Calculated properties

r2SCAN gives In5As3P2 (space group Imm2) a density of 5.23 g/cm3, an energy relative to competing phases of 4 meV atom⁻¹ and an energy of cohesion of 3.12 eV atom⁻¹. r2SCAN gives Li2Al2SiAs4 (space group Pnma) a volume of 20.7 Å^3/atom. r2SCAN (on a learned potential's structures, which DFT didn't relax again where its forces were small, with any size correction from that potential's own relaxations) predicts that tetragonal NaCa2YO4 (space group I41/amd) (ion: Cu, by: interstitial, directions: 1) has a diffusion barrier of interstitial copper along the most favourable path of 1.75 eV. r2SCAN gives the (100) facet of orthorhombic HoGaO3 (space group Pnma) a γ_surf of 1.50 J/m^2. HSE06 gives cubic B4As3P (space group P-43m) a heat of formation of -0.19 eV atom⁻¹. r2SCAN gives rhombohedral TlTaO3 (space group R3m) a density of 10.70 g/cm3 and an energy of cohesion of 6.10 eV atom⁻¹. r2SCAN predicts that Ba4Ti2Nb10O17F2 (space group I4/mmm) has a volume of 13.7 Å^3/atom. r2SCAN gives the (201) facet of tetragonal PtCd (space group P4/mmm) a γ_surf of 1.31 J/m^2. r2SCAN gives rhombohedral Ta3WOs5Ir3Zn4 (space group R3m) a computed bandgap energy of 0.00 eV. RPA, on RPBE's structures predicts that the (0001) facet of trigonal Ni3GeSi5 (space group P3m1) (sites: 2) has a RPA adsorption energy of CO of 0.06 eV. r2SCAN+rVV10 gives monoclinic Ca2AlSbO6 (space group P21/c) a shear modulus of elasticity of 108 GPa and a Young's modulus E of 271 GPa. r2SCAN predicts that trigonal Li8Ga2As2S3 (space group P-3m1) has a volume of 17.0 Å^3/atom. r2SCAN gives Be6PbGe5P12 (space group C2) a net magnetic moment μ of 0.00 μ_B/atom. RPBE predicts that the (101) facet of orthorhombic CoNiGeAs (space group Pmn21) (slab: large) has a DFT-RPBE adsorption energy E_ads of H of -0.02 eV, a DFT-RPBE adsorption energy E_ads of O of 0.90 eV and a RPBE adsorption energy difference E_ads(H) − E_ads(O) of -0.92 eV. r2SCAN+rVV10 predicts that trigonal Sr2Mg4SbAs3 (space group P-3m1) has a compression modulus of 50 GPa. r2SCAN gives monoclinic Ca3LaH9 (space group Cm) an ε_elec from r2SCAN of 4.36.